Crystal	Symmetry	Case	Method	Remark	Result
3R-Ta₂CS₂	-	-	r2SCAN+rVV10	-	energy of formation -1.04 eV/atom
orthorhombic ThSn₂	No. 63	(010) facet	DFT (PBE)	-	surface energy 0.96 J/m2
alpha-LiAlO₂	-	-	evGW0 from PBE	-	least direct gap by evGW0 10.18 eV
rhombohedral Ca₂Pd₆H	No. 160	-	DFT (r2SCAN)	-	energy of formation -0.53 eV/atom
tetragonal Cs₃Pb₂F₁₁	No. 139	-	DFT (r2SCAN)	-	calculated band gap 4.11 eV
threefold vacancy beside Ti in HfO2 at Δμ(O) = −3 eV	-	-	VASP (PBEsol, Makov-Payne)	-	depth of the first electron 1.45 eV; relaxation energy of the first electron 0.955 eV; binding energy 0.485 eV
beryllium-doped GaP containing 37 mol% GaAs, with a dopant concentration of 10^19.15 cm⁻³, grown at 950 °C and anion share 0.4	-	-	HSE (33% exact exchange) with charged-cell correction	-	acceptor level 0.0323 eV
trigonal LiBiMgCl₆	No. 149	-	r2SCAN+rVV10	-	energy of formation -1.74 eV/atom
tetragonal BaNd₂CuO₅	No. 127	-	hybrid DFT (HSE06)	4f levels left out	calculated least direct gap 3.85 eV
Al-doped 4H-SiC (N_Al = 10^20.4 cm⁻³, T_growth = 2100 °C, anion share = 0.8)	-	-	VASP (PBEsol)	-	log10 of the holes per cm³ 20.40; log10 of the solubility per cm³ 20.59; supersaturation -0.184 eV
HfNbC2	P4/mmm	(110) surface	RPBE	-	adsorption energy of H by RPBE 0.12 eV; adsorption energy of N by RPBE 0.36 eV; adsorption energy of H less that of N by RPBE -0.23 eV
trigonal CsRbF	No. 164	-	vdW-DF3-opt2	-	barrier to sliding 0.10 meV/Å²; barrier to sliding, at the harder gap if there are two 0.34 meV/Å²